First-principles data

A sheet of CrAlO2Cl2 (Pmm2) (2 layers) was studied in DFT-PBE (remark: doubtful), where its ionization potential equals 6.00 eV.
Within HSE06@PBE, a GaBO2S(010) slab (Ima2) (t_film = 18.0 Å) is found to have an ionization potential of 6.96 eV.
an In2GaSb3(010) slab (Imm2) (t_film = 13.5 Å) was studied in DFT-PBEsol, where its ionization potential equals 4.46 eV.
A sheet of WSSe (P-3m1) (thickness 1 layer) was studied in PBE+D3(BJ) (remark: doubtful), where its ionization potential equals 5.73 eV.